{"formula": "the gas-phase dissociative ionization e⁻ + MoBr2 → MoBr + Br⁺ + 2 e⁻", "xc": "CCSD(T)//ωB97X-D3(BJ)", "remark": "not checked against measurements", "minimum energy thermochemically required for the reaction at 0 K [eV]": 14.95}
{"formula": "gas-phase electron–SiCl2(SH) collision process yielding the SiCl(SH)⁺ fragment ion, a neutral Cl atom and 2 free electrons", "xc": "CCSD(T)//ωB97X-D3(BJ)", "remark": "not checked against measurements", "minimum energy thermochemically required for the reaction at 0 K [eV]": 11.85}
{"formula": "dissociative electron ionisation of an isolated F3NO molecule giving neutral NF3, O⁺ and 2 outgoing electrons", "xc": "r2SCAN-D4//ωB97X-D3(BJ)", "remark": "not checked against measurements", "minimum energy thermochemically required for the reaction at 0 K [eV]": 17.03}
{"formula": "the gas-phase dissociative ionization e⁻ + SiMe3(CH2tBu) → SiMe2(CH2tBu) + CH3⁺ + 2 e⁻", "xc": "PBE0-D3(BJ)//ωB97X-D3(BJ)", "remark": "not checked against measurements", "minimum energy thermochemically required for the reaction at 0 K [eV]": 13.70}
{"formula": "gas-phase electron–GaFI2 collision process yielding the GaI2⁺ fragment ion, a neutral F atom and 2 free electrons", "xc": "r2SCAN-D4//ωB97X-D3(BJ)", "remark": "not checked against measurements", "minimum energy thermochemically required for the reaction at 0 K [eV]": 12.49}
{"formula": "ion-pair production in the gas phase (e + MnBr2 → MnBr⁺ + Br⁻ + e)", "xc": "CCSD(T)//ωB97X-D3(BJ)", "remark": "not checked against measurements", "minimum energy thermochemically required for the reaction at 0 K [eV]": 8.44}
{"formula": "the gas-phase ion-pair formation e⁻ + ZrF4(NMe3) → ZrF4⁻ + NMe3⁺ + e⁻", "xc": "ωB97M-V//ωB97X-D3(BJ)", "remark": "not checked against measurements", "minimum energy thermochemically required for the reaction at 0 K [eV]": 8.34}
{"formula": "dissociative electron attachment to gas-phase CF3OO yielding CF3O⁻ + O", "case": "parent molecule: trifluoromethylperoxyl radical", "xc": "ωB97M-V//ωB97X-D3(BJ)", "remark": "not checked against measurements", "minimum energy thermochemically required for the reaction at 0 K [eV]": -1.80}
{"formula": "dissociative electron attachment to gas-phase NHCl2 giving NCl2⁻ (a weakly bound complex of fragments) + H", "xc": "r2SCAN-D4//ωB97X-D3(BJ)", "remark": "not checked against measurements", "minimum energy thermochemically required for the reaction at 0 K [eV]": 0.95}
{"formula": "the gas-phase dissociative electron attachment e⁻ + InHI2 → InI2⁻ + H", "xc": "PBE0-D3(BJ)//ωB97X-D3(BJ)", "remark": "not checked against measurements", "minimum energy thermochemically required for the reaction at 0 K [eV]": -0.65}
{"formula": "the gas-phase dissociative ionization e⁻ + NbMe5 → NbMe4 + CH3⁺ + 2 e⁻", "xc": "B2GP-PLYP-D3(BJ)//ωB97X-D3(BJ)", "remark": "not checked against measurements", "minimum energy thermochemically required for the reaction at 0 K [eV]": 11.72}
{"formula": "electron-attachment-induced NH3 loss from gas-phase W(CO)5(NH3) giving W(CO)5⁻", "xc": "B2GP-PLYP-D3(BJ)//ωB97X-D3(BJ)", "remark": "not checked against measurements", "minimum energy thermochemically required for the reaction at 0 K [eV]": -0.65}
{"formula": "gas-phase ion-pair formation e⁻ + CuH(hfac) → CuH⁺ + hfac⁻ + e⁻", "case": "hfac: hexafluoroacetylacetonato", "xc": "r2SCAN-D4//ωB97X-D3(BJ)", "remark": "not checked against measurements", "minimum energy thermochemically required for the reaction at 0 K [eV]": 8.56}
{"formula": "the gas-phase dissociative ionization e⁻ + Ga(CH2tBu)Cl2 → Ga(CH2tBu)Cl⁺ + Cl + 2 e⁻", "xc": "PBE0-D3(BJ)//ωB97X-D3(BJ)", "remark": "not checked against measurements", "minimum energy thermochemically required for the reaction at 0 K [eV]": 10.86}
{"formula": "gas-phase electron–SOF collision process yielding the SF⁺ fragment ion, a neutral O atom and 2 free electrons", "xc": "r2SCAN-D4//ωB97X-D3(BJ)", "remark": "not checked against measurements", "minimum energy thermochemically required for the reaction at 0 K [eV]": 15.63}
{"formula": "gas-phase electron–RhCl2 collision process yielding the RhCl⁺ fragment ion, a neutral Cl atom and 2 free electrons", "xc": "CCSD(T)//ωB97X-D3(BJ)", "remark": "not checked against measurements", "minimum energy thermochemically required for the reaction at 0 K [eV]": 12.13}
{"formula": "gas-phase electron–CH2ClI collision process yielding the CHClI⁺ fragment ion, a neutral H atom and 2 free electrons", "xc": "B2GP-PLYP-D3(BJ)//ωB97X-D3(BJ)", "remark": "this method's mean absolute error is over its lab check's limit", "minimum energy thermochemically required for the reaction at 0 K [eV]": 11.93}
{"formula": "gas-phase dissociative electron attachment e⁻ + Bi(OMe)3 → Bi(OMe)2 + OCH3⁻", "xc": "PBE0-D3(BJ)//ωB97X-D3(BJ)", "remark": "not checked against measurements", "minimum energy thermochemically required for the reaction at 0 K [eV]": 1.24}
{"formula": "gas-phase dissociative electron attachment e⁻ + SH(NEt2) → S(NEt2)⁻ + H", "xc": "CCSD(T)//ωB97X-D3(BJ)", "remark": "not checked against measurements", "minimum energy thermochemically required for the reaction at 0 K [eV]": 1.60}
{"formula": "dissociative electron ionisation of an isolated VO2F molecule giving neutral VO2, F⁺ and 2 outgoing electrons", "xc": "CCSD(T)//ωB97X-D3(BJ)", "remark": "not checked against measurements; some of this molecule's thresholds have a large triples correction", "minimum energy thermochemically required for the reaction at 0 K [eV]": 23.26}
{"formula": "gas-phase dissociative ionization e⁻ + Si(allyl)Cl3 → Si(allyl)Cl2⁺ + Cl + 2 e⁻", "xc": "CCSD(T)//ωB97X-D3(BJ)", "remark": "not checked against measurements", "minimum energy thermochemically required for the reaction at 0 K [eV]": 11.80}
{"formula": "gas-phase dissociative ionization e⁻ + NHEt → NEt⁺ (rearranged) + H + 2 e⁻", "case": "parent molecule: ethylaminyl radical", "xc": "ωB97M-V//ωB97X-D3(BJ)", "remark": "not checked against measurements", "minimum energy thermochemically required for the reaction at 0 K [eV]": 10.51}
{"formula": "the gas-phase dissociative ionization e⁻ + Ru(PhEt)(C4H6) → Ru(PhEt) + 1,3-C4H6⁺ + 2 e⁻", "case": "PhEt: ethylbenzene, ligand: butadiene", "xc": "B2GP-PLYP-D3(BJ)//ωB97X-D3(BJ)", "remark": "not checked against measurements", "minimum energy thermochemically required for the reaction at 0 K [eV]": 12.77}
{"formula": "the gas-phase dissociative ionization e⁻ + CrO2 → CrO⁺ + O + 2 e⁻", "xc": "r2SCAN-D4//ωB97X-D3(BJ)", "remark": "not checked against measurements", "minimum energy thermochemically required for the reaction at 0 K [eV]": 13.86}
{"formula": "the gas-phase dissociative electron attachment e⁻ + NbI4 → NbI3 + I⁻", "xc": "ωB97M-V//ωB97X-D3(BJ)", "remark": "not checked against measurements", "minimum energy thermochemically required for the reaction at 0 K [eV]": -0.34}
{"formula": "gas-phase reaction e + Co(CO)(NO)(OH2) → H2O⁺ + Co(CO)(NO) + 2e", "xc": "B2GP-PLYP-D3(BJ)//ωB97X-D3(BJ)", "remark": "not checked against measurements", "minimum energy thermochemically required for the reaction at 0 K [eV]": 12.94}
{"formula": "gas-phase dissociative electron attachment e⁻ + MeNHNH2 → CH3NHNH⁻ + H", "case": "parent molecule: methylhydrazine", "xc": "B2GP-PLYP-D3(BJ)//ωB97X-D3(BJ)", "remark": "not checked against measurements", "minimum energy thermochemically required for the reaction at 0 K [eV]": 3.49}
{"formula": "dissociative electron attachment to gas-phase CH2FCHF2 giving CH2FCHF⁻ (a weakly bound complex of fragments) + F", "case": "parent molecule: 1,1,2-trifluoroethane", "xc": "PBE0-D3(BJ)//ωB97X-D3(BJ)", "remark": "not checked against measurements", "minimum energy thermochemically required for the reaction at 0 K [eV]": 3.00}
{"formula": "the gas-phase ion-pair formation e⁻ + MoCp(CO)2 → MoCp(CO)⁻ + CO⁺ + e⁻", "xc": "PBE0-D3(BJ)//ωB97X-D3(BJ)", "remark": "not checked against measurements; a ground state's spin is unsure", "minimum energy thermochemically required for the reaction at 0 K [eV]": 15.42}
{"formula": "dissociative electron attachment to gas-phase IrCl2Br yielding IrCl2⁻ + Br", "xc": "r2SCAN-D4//ωB97X-D3(BJ)", "remark": "not checked against measurements", "minimum energy thermochemically required for the reaction at 0 K [eV]": -0.59}
{"formula": "gas-phase dissociative electron attachment e⁻ + SiH3(iPr-amd) → SiH3 + iPr-amd⁻", "case": "iPr-amd: N,N'-diisopropylacetamidinato", "xc": "ωB97M-V//ωB97X-D3(BJ)", "remark": "not checked against measurements", "minimum energy thermochemically required for the reaction at 0 K [eV]": 2.03}
{"formula": "the gas-phase dissociative electron attachment e⁻ + Mo(MeCp)(CO)2(NO) → Mo(CO)2(NO) + MeCp⁻", "xc": "r2SCAN-D4//ωB97X-D3(BJ)", "remark": "not checked against measurements; the double hybrid and the other functionals disagree", "minimum energy thermochemically required for the reaction at 0 K [eV]": 3.26}